Computed values

At the DFT-r2SCAN level, ScGaAl2P4 (space group Pm) shows a hole mass (harmonic mean over directions) of 0.772 m_e.

At the DFT-PBEsol level, ordered CdTe0.75Se0.25 (space group P-43m) shows a hole mass (harmonic mean over directions) of 0.126 m_e.

According to DFT-PBEsol, Li2CO3 (space group C2/m) (remark: doubtful) has a hole mass (harmonic mean over directions) of 2.925 m_e.

At the PBEsol+D3(BJ) level, a 2D form of InTe (space group R3m) (2 layers thick) shows a hole mass (harmonic mean over directions) of 1.070 m_e.

At the DFT-PBEsol level, WTeO6 (space group P21) (remark: doubtful) shows a hole mass (harmonic mean over directions) of 1.441 m_e.

At the PBE+D3(BJ) level, La8O4Se7S (space group P1) shows a hole mass (harmonic mean over directions) of 0.777 m_e.

According to DFT-PBE, Cd4ZnS3Se2 (space group Cm) has a hole mass (harmonic mean over directions) of 0.278 m_e.

According to vdW-DF, In3GaAlPAs4 (space group Cm) has a hole mass (harmonic mean over directions) of 0.081 m_e.

At the revTPSS level, Al2PAs (space group R3m) shows a hole mass (harmonic mean over directions) of 0.324 m_e.

According to optB88-vdW, K3AuSi3Ge (space group Pmn21) has a hole mass (harmonic mean over directions) of 0.478 m_e.

According to DFT-r2SCAN, SnGe2O6 (space group C2) (remark: doubtful) has a hole mass (harmonic mean over directions) of 4.874 m_e.

At the DFT-PBEsol level, NaNCO (space group Cm) shows a hole mass (harmonic mean over directions) of 2.613 m_e.